Computed values

crystal, system, method, remark, IR intensity per cell with the field normal to the surface [km/mol]
bare Mo(110), "band of the symmetric Mo-C stretch of CH3 bonded to three Mo (one mode per cell) at the reacting site after the step AlMe2(OiPr) → AlMe(OiPr)* + Me*, 1.1 nm² cell", GGA-PBEsol, not checked against measurements; the product may have lower forms, 0.1
α-cristobalite SiO2(101) with 4.9 single silanols per nm², "band of the rock of CH3 bonded to Si (the lower in wavenumber of 2 such; one mode per cell) at the reacting site after the step O-H* + SiMe2(NMe2)2 → O-SiMe2(NMe2)* + HNMe2, 1.6 nm² cell", r2SCAN+rVV10, not checked against measurements; the product may have lower forms, 1.6
otherwise hydrogen-covered silicon (110) face, "band of the Si-H stretch of SiH bonded to Ge and two Si (one mode per cell) beside the reacting site before the step SiH3CH3(g) → SiH2CH3* + H* (at two bonded surface atoms (bare Ge and bare Ge)), supercell cross-section 1.3 nm²", GGA-PBEsol, not checked against measurements, 8.6
(-111) facet of monoclinic HfO₂ hydroxylated to 2.3 terminal and 2.3 bridging OH sites per nm², "band of the bend of OH bonded to two Hf (mixed with the antisymmetric Hf-O stretch of O bonded to three Hf; the 3rd highest in wavenumber of 4 such; one mode per cell) at the reacting site after the step O-HfCl3* + H2O → O-HfCl2(OH)* + HCl (earlier: HfCl4 binds at O-H and loses Cl as HCl), supercell cross-section 1.3 nm²", GGA-PBEsol, not checked against measurements; the product may have lower forms, 0.0
"ZrO₂(001) (monoclinic, hydroxylated, 7.5 bridging OH/nm²)", "band of the bend of OH bonded to two Zr (the highest in wavenumber of 4 such; one mode per cell) at the reacting site after the step O-H* + HfCl4 → O-HfCl3* + HCl, supercell cross-section 1.1 nm²", GGA-PBEsol, not checked against measurements; the product may have lower forms, 0.2
β-Si₃N₄(0001) covered with NH₂ (6.0 nm⁻²) and NH (6.0 nm⁻²), "band of the skeletal bend at CH bonded to two C (mixed with the C-C stretch of CH bonded to two C; the highest in wavenumber of 3 such; 2 modes per cell) at the reacting site after the step N-H* + SiPh(OMe)3 → N-SiPh(OMe)2* + MeOH, supercell cross-section 1.5 nm²", rev-vdW-DF2, not checked against measurements; the product may have lower forms, 0.9
amorphous InGaZnO₄ surface with 6.9 OH groups per nm², "band of the symmetric Si-Cl stretch of Cl bonded to Si (the 2nd highest in wavenumber of 3 such; one mode per cell) at the reacting site after the step O-H* + Si2Cl6 → O-Si(SiCl3)Cl2* + HCl (SiCl3 = trichlorosilyl), supercell cross-section 1.2 nm²", GGA-PBEsol, "not checked against measurements; one small patch, and a learned potential made the glass; the product may have lower forms", 12
clean (111) surface of iridium, "band of the antisymmetric C-H stretch of CH2 bonded to two C (2 modes per cell) at the reacting site after the step Ru(EtCp)2 → C14H17Ru* + H* (Ru(EtCp)2 dissociates at a C-H bond of an ethyl's CH3), supercell cross-section 1.0 nm²", rev-vdW-DF2, not checked against measurements; the product may have lower forms, 2.8